First-principles data

DFT (LDA) gives Zn₅S₂Te₃ (I4̄m2) a formation energy of -0.5 eV per atom.
LAK predicts that AgSbS (Pnma) (remark: doubtful: it includes the strain energy of another functional's geometry) has a formation energy of -0.2 eV per atom.
RPA@r2SCAN gives Ti₃Ru₂Ir (P4/mmm) a formation energy of -0.8 eV per atom.
DFT-HSE06 predicts that YSbV₂O₈ (P2) has a formation energy of -2.4 eV per atom.